Calculations on MoOCl₄* → MoOCl₃* + Cl* on Mo(321) already carrying 7.2 × 10¹⁴ CO/cm² (A = 1.11 nm²) with RPBE//rev-vdW-DF2 (remark: the layer rearranges into a higher form than its reference, and a lower one may exist) yield a ΔEa,app (covered − clean), with gas-phase reference states of 2.82 eV.
With r2SCAN+rVV10//rev-vdW-DF2, we obtain for the reaction Ru(cymene)(tmm)* → Ru(cymene)* + tmm* on Ru(0001) precovered with 5.0 H per nm² (1.59 nm² cell, cymene: p-cymene, tmm: trimethylenemethane) (remark: the same calculation in rev-vdW-DF2 missed its lab check on clean surfaces' barriers; the search may have missed a lower arrangement of the layer; the clean surface's value is doubtful; DFT didn't follow the whole path; it binds differently on the clean surface) a ΔEa,app (covered − clean), with gas-phase reference states of -0.15 eV.